Simulation summary

- GaAgCaF6 (P-31c), positive charge carriers (holes): HSE06+SOC (remark: The holes are so heavy that they may hop rather than move in bands, which the calculation assumes) thermopower S with 1e+18 carriers/cm³ at room temperature 796 μV/K, thermopower S with 1e+19 carriers/cm³ at room temperature 598 μV/K, thermopower S with 1e+20 carriers/cm³ at room temperature 399 μV/K, thermopower S with 1e+21 carriers/cm³ at room temperature 200 μV/K
- SrTiGeO5 (P21/c): DFT-r2SCAN max. polar LO freq. 873 cm^-1
- TiSrO3 (R-3c), electron transport: r2SCAN+SOC peak thermoelectric power factor per relaxation time at room temperature 27 ×10¹⁰ W/(m K² s), peak thermoelectric power factor per relaxation time at 600 K 70 ×10¹⁰ W/(m K² s), peak thermoelectric power factor per relaxation time at 900 K 110 ×10¹⁰ W/(m K² s)
- Mo2Te3Se (P3m1), at 600 K: r2SCAN+rVV10 cubic anharmonic force as a percentage of the harmonic force at classical thermal displacements 19, four-phonon scattering as a percentage of all scattering of heat-carrying phonons 5, off-diagonal contribution to lattice thermal conductivity in percent 1
- TiAgLaO4 (P4/nmm), positive charge carriers (holes): r2SCAN+SOC thermopower S with 1e+18 carriers/cm³ at room temperature 667 μV/K, thermopower S with 1e+19 carriers/cm³ at room temperature 468 μV/K, thermopower S with 1e+20 carriers/cm³ at room temperature 270 μV/K, thermopower S with 1e+21 carriers/cm³ at room temperature 83 μV/K
- RhGaZn3O6 (R3m), positive charge carriers (holes): HSE06+SOC (remark: The holes are so heavy that they may hop rather than move in bands, which the calculation assumes) thermopower S with 1e+18 carriers/cm³ at 900 K 790 μV/K, thermopower S with 1e+19 carriers/cm³ at 900 K 592 μV/K, thermopower S with 1e+20 carriers/cm³ at 900 K 392 μV/K, thermopower S with 1e+21 carriers/cm³ at 900 K 186 μV/K
- CsAlCl4 (Pnma): r2SCAN+rVV10 and r2SCAN band center of the strongest IR absorption 482 cm^-1, band strength A of the most intense IR absorption 284 km/mol, infrared intensity sum 989 km/mol, max. polar LO freq. 537 cm^-1
- Eu2GeSe4 (P21): PBEsol+U max. polar LO freq. 297 cm^-1